Within DFT (PBEsol), Hf2NbTiSi4 (Pm, monoclinic) is found to have a heat of formation of -0.81 eV per atom. Within DFT (PBE), Tm5Ni2B3 (R-3m, rhombohedral) is found to have a heat of formation of 0.06 eV per atom.